Calculated properties

| formula | space group | system | theory | result |
|---|---|---|---|---|
| Hf2Ti3N5 | I4/mmm | neutral N vacancy (next to 1 Hf and 5 Ti), 50-atom cell | r2SCAN | electronic DOS in a window of about ±0.4 eV centered on the Fermi energy 0.376 states/eV per atom |
| CuAl2 | No. 63 | neutral V_Al (next to 6 Al and 6 Cu), 36-atom host supercell | PBEsol | electronic DOS in a window of about ±0.4 eV centered on the Fermi energy 0.346 states/eV per atom |
| Ru3AlHf2 | No. 164 | - | PBEsol | electronic DOS in a window of about ±0.4 eV centered on the Fermi energy 0.402 states/eV per atom; G_VRH 100.9 GPa; E_VRH 262.2 GPa; highest Gamma-point phonon wavenumber of the calculated cell 296.1 cm-1; direction-averaged Drude plasma frequency 4.306 eV; in-plane Drude plasma frequency 4.024 eV |
| W3NbSe8 | No. 25 | - | r²SCAN+D3(BJ) | electronic DOS in a window of about ±0.4 eV centered on the Fermi energy 0.240 states/eV per atom |